First-principles data

Zn2HgMg3S6 [Cm], In_Mg defect (site 2 of 3), 1 in every 9 substituted
functional: r2SCAN+D4
calculated maximum gap around the Fermi energy: 1.980 eV
calculated energy separation between the highest filled and lowest empty states: 0.000 eV

SnCaBr4 [C2/m], neutral Vac_Ca defect, 36-atom supercell
functional: HSE06
calculated maximum gap around the Fermi energy: 1.759 eV
calculated energy separation between the highest filled and lowest empty states: 1.064 eV